Computed values

formula, system, functional, remark, "EB(Ta 4f7/2) (EF = 0, calibrated to one experimental line) [eV]", EB(Ta 4f7/2) − EB(substrate Ta 4f7/2) [eV], initial-state contribution to the substrate-referenced tantalum 4f7/2 binding-energy shift [eV], final-state contribution to the Ta 4f7/2 core-level shift relative to the substrate peak [eV]
clean Ta(110), "surface Ta atom (bonded to H and 10 Ta, and to C of the adsorbate; 0.1 Å above the adsorbate-free surface's top heavy atom; one of 2 alike) beside reacted ZnEt2 (split into C2H5Zn (on Ta) and C2H5 (on Ta)), θ = 0.81 nm⁻²", r2SCAN ΔSCF on r2SCAN+rVV10 geometries, "its lab check passed, but had no case like this; other products may be lower", 22.07, 0.50, 0.60, -0.10